Calculated properties

tetragonal NiO₅Sr₃ [P4/mmm]; r2SCAN+U; density 5.33 g/cm³; energy above competing phases 35 meV/atom; states at Fermi level 0.52 per eV per atom
tetragonal CrTe [P4/nmm]; r2SCAN with spin-orbit coupling, self-consistent; self-consistent anisotropy constant K in r2SCAN 5.74 MJ/m³; self-consistent anisotropy energy per magnetic atom in r2SCAN 1.861 meV
rhombohedral Fe₄O₁₂SrV₂ [R-3]; r2SCAN+U; formation energy -2.08 eV per atom
trigonal Al₇Si₄ [P-3], spin polarisation off; r²SCAN; formation energy 0.08 eV per atom